Computed values

[LAK] SnAg₂CaS₄ (I222, orthorhombic): calculated band gap = 1.14 eV
[HSE06] BiU₂N₂ (I4/mmm, tetragonal): magnetic moment = 0.70 Bohr magnetons per atom
[HSE06] AgCr₃Se₈ (C2/m, monoclinic): largest atomic spin magnetic moment = 3.144 μB
[LDA] Pt₅Mn₄ (I4/mmm, tetragonal): DOS within ~0.2 eV of E_F = 1.125 states/eV per atom, degree of spin polarisation around E_F = 28.62 %, largest atomic spin magnetic moment = 3.339 μB